According to r2SCAN, rock-salt CdS (Fm-3m) (+2% biaxial strain in the (001) plane, other dimensions held) has an energy relative to the unstrained cell of 8.068 meV/atom and a mean in-plane stress, positive in tension of 3.377 GPa.

At the r2SCAN level, Sr2ZnPbS4 (P2/m) shows a lowest optical phonon at the zone centre (negative if imaginary) of -104.5 cm⁻¹, a mean electronic relative permittivity of 6.219 and a long-wavelength refractive index (mean over directions) of 2.494.

In the lab, Be3N2 (P63/mmc) shows a formation enthalpy of -136.5 kcal/mol, or -1.184 eV/atom (β, hexagonal, 298 K). According to PBEsol, Be3N2 (beryllium nitride) (P6_3/mmc, hexagonal) has an energy of formation of -1.12 eV per atom.

According to LDA, LaAgNiZn intermetallic (R3m, rhombohedral) has a volume of 19.0 Å³ per atom.

At the r2SCAN level, cubic perovskite CsCaCl3 (Pm-3m) shows a volume of 31.7 Å³ per atom.

According to r2SCAN, Y2CuZnAs2O2 (P-4m2, tetragonal) has a lowest optical phonon at the zone centre (negative if imaginary) of 57.65 cm⁻¹.

At the r2SCAN level, Hg4OTe3 (P3m1, trigonal) (remark: without LO-TO splitting) shows a top optical phonon of 404 cm⁻¹.

Experiment gives SiC (P63mc) a C33 of 553 GPa (4H, 300 K), a C44 of 169 GPa (hexagonal (4H, 6H), single crystal, one value given for both 4H and 6H), a Poisson's ratio of 0.21 (4-layer polytype, 298 K, 4H or 6H polytype), a Knoop hardness of 24.26 GPa (4-layer polytype, ceramic, 300 g load, mixed 4H/6H, powder with 0.6 wt% O) and a longitudinal speed of sound of 13.5 km/s (4H). Experiment gives SiC (phase not stated) a transverse speed of sound of 7.57 km/s (typical polycrystalline ceramic, density 3.16 g/cm3). According to r2SCAN, 4H-SiC (P63mc) (started as P63mc) has an elastic constant C33 of 578.2 GPa, an elastic constant C44 of 173.0 GPa, a Poisson's ratio (Hill average) of 0.155, a Vickers hardness (empirical estimate) of 30.76 GPa, a longitudinal speed of sound in a polycrystal of 12.44 km/s and a transverse speed of sound in a polycrystal of 7.948 km/s.